Simulation summary

When ordered Zr0.5Ti0.5NbN2 (space group R3m) (-1% biaxial strain in the (0001) plane) is calculated with optB88-vdW, the calculated bandgap is 0.0 eV.

When ordered ZnS0.5Se0.5 (space group P-4m2) (+2.4% biaxial strain in the (110) plane, other dimensions held) is calculated with HSE06, the calculated bandgap is 2.4 eV.

We ran PBEsol on KH2OCl (space group Cmcm) and found that its calculated bandgap is 5.2 eV.

We ran PBE+D3(BJ) on ordered CdS0.5Se0.25Te0.25 (space group Pm) (at 0.5 GPa) and found that its calculated bandgap is 0.3 eV.